Calculated properties

* Br5 Cl1 Cr1 Cs2 [I4mm]: vdW-DF-cx net magnetic moment μ 0.24 μB/atom
* Mn1 Te4 Ti1 [C2/m], at 2 gigapascals: r²SCAN+rVV10 unit cell dimension a 14.02 Å, unit cell dimension b 3.811 Å, c lattice constant 6.530 Å, mass per unit volume 6.581 g/cm^3, average nearest-neighbor distance ⟨d<sub>NN</sub>⟩ 2.715 Å, minimum distance from Ti to its nearest neighbors 2.734 Å
* Ge4 Pb1 Sn7 [P3m1]: r²SCAN cell volume per atom 31.5 Å^3/atom
* C<sub>14</sub>H<sub>8</sub>O<sub>2</sub> [P2<sub>1</sub>/c]: r²SCAN+D3(BJ) mass per unit volume 1.470 g/cm^3, average nearest-neighbor distance ⟨d<sub>NN</sub>⟩ 1.179 Å, ⟨d⟩ from the O site to its 2 NNs 1.374 Å
* InGa2Al3P6 [P3m1]: HSE06 (remark: doubtful) electron band mass 0.42 m₀
* DyCu2Pb [Fm-3m]: PBEsol+U cell volume per atom 18.4 Å^3/atom
* O1 Zr3 [R-3c], +1.5% axial strain in the [11-20] direction: r²SCAN+SOC density of electronic states g(E) within roughly 0.2 eV on either side of the Fermi level 0.390 states/eV per atom, energy relative to the unstrained structure 1.820 meV/atom, tension-positive uniaxial stress 2.188 GPa
* Gd1 Mn1 Ru1 Sn2 [I-4m2]: PET-OMat-S (machine-learned potential) min. optical phonon freq. at Γ (imag. as negative) 31.32 cm-1
* C<sub>2</sub>H<sub>6</sub>Mg [P2<sub>1</sub>/c]: r²SCAN+D3(BJ)-ATM+SOC cell volume per atom 8.4 Å^3/atom
* SnW2O8 [P-3m1]: SOGGA (remark: doubtful: it includes the strain energy of another functional's geometry) formation energy from the elements -1.90 eV per atom
* MgPdAu6 [I4/mmm]: r²SCAN (remark: doubtful: two programs disagree under PBEsol) n(589 nm) 1.645, n(193 nm) 1.391
* CuV2Si2 [P4/mbm]: PBEsol formation energy from the elements -0.33 eV per atom